Calculated properties

dissociation of an isolated SnH₂I molecule into SnHI and H⁻ upon capture of a free electron | ωB97M-V//ωB97X-D3(BJ) (remark: not checked against measurements) | thermodynamic energy threshold E_thr at 0 K 0.88 eV
gas-phase dissociative ionization e⁻ + TeH(iPr) → Te(iPr) + H⁺ + 2 e⁻ | CCSD(T)//ωB97X-D3(BJ) (remark: not checked against measurements; a structure keeps a stray imaginary mode) | thermodynamic energy threshold E_thr at 0 K 16.31 eV
gas-phase dissociative ionization e⁻ + Hf(NMe2)2(OH)2 → Hf(NMe2)2(OH) + OH⁺ + 2 e⁻ | PBE0-D3(BJ)//ωB97X-D3(BJ) (remark: not checked against measurements) | thermodynamic energy threshold E_thr at 0 K 18.48 eV
gas-phase ion-pair formation e⁻ + WCp(CO)(NO) → WCp(CO)⁺ + NO⁻ + e⁻ | B2GP-PLYP-D3(BJ)//ωB97X-D3(BJ) (remark: not checked against measurements; a ground state's spin is unsure) | thermodynamic energy threshold E_thr at 0 K 10.90 eV
O⁻ formation from gaseous VOBr₂ by electron-induced ion-pair dissociation, leaving VBr₂⁺ | CCSD(T)//ωB97X-D3(BJ) (remark: not checked against measurements; some of this molecule's thresholds have a large triples correction) | thermodynamic energy threshold E_thr at 0 K 13.54 eV
reaction SiF(OH)₂(g) + e⁻ → SiF(OH)⁺(g) + OH⁻(g) + e⁻ | CCSD(T)//ωB97X-D3(BJ) (remark: not checked against measurements) | thermodynamic energy threshold E_thr at 0 K 11.51 eV
gas-phase dissociative electron attachment e⁻ + AlH(OMe)2 → AlH(OMe) + OCH3⁻ | B2GP-PLYP-D3(BJ)//ωB97X-D3(BJ) (remark: not checked against measurements) | thermodynamic energy threshold E_thr at 0 K 3.44 eV
e + NiF₂ → F + NiF+ + 2e (dissociative ionization, gas phase) | r2SCAN-D4//ωB97X-D3(BJ) (remark: not checked against measurements) | thermodynamic energy threshold E_thr at 0 K 14.52 eV
the gas-phase ion-pair formation e⁻ + CH2FCH=CH2 → CH2FCCH2⁺ + H⁻ + e⁻, parent molecule: 3-fluoropropene | PBE0-D3(BJ)//ωB97X-D3(BJ) (remark: not checked against measurements) | thermodynamic energy threshold E_thr at 0 K 11.96 eV
gas-phase ion-pair formation e⁻ + BMe(NMe3) → B(NMe3)⁺ + CH3⁻ + e⁻ | B2GP-PLYP-D3(BJ)//ωB97X-D3(BJ) (remark: not checked against measurements) | thermodynamic energy threshold E_thr at 0 K 8.68 eV
TaClBr₂⁻ + Cl dissociation channel of electron attachment to an isolated TaCl₂Br₂ molecule | PBE0-D3(BJ)//ωB97X-D3(BJ) (remark: not checked against measurements) | thermodynamic energy threshold E_thr at 0 K 2.86 eV
dissociation of an isolated SnH₂(AsH₃) molecule into SnH(AsH₃) and H⁻ upon capture of a free electron | B2GP-PLYP-D3(BJ)//ωB97X-D3(BJ) (remark: not checked against measurements) | thermodynamic energy threshold E_thr at 0 K 2.08 eV